Task: estimate the OFR2 result for C7H8O2Te [P-1].
Answer: calculated band-gap energy 2.2 eV

Task: estimate the PBEsol result for InAlPAs [Pmn21] (on the lattice of InGaPAs).
Answer: calculated band-gap energy 1.2 eV

Task: estimate the LDA result for ZrSiC2 [P3m1] (-0.75% biaxial strain in the (0001) plane).
Answer: calculated band-gap energy 0.2 eV

Task: estimate the HSE06 result for bismuth sulfide [P31c] (+0.8% biaxial strain in the (0001) plane).
Answer: calculated band-gap energy 1.8 eV
Experiment gives unstrained Bi2S3 (Pnma) a band gap of 1.3 eV (298 K).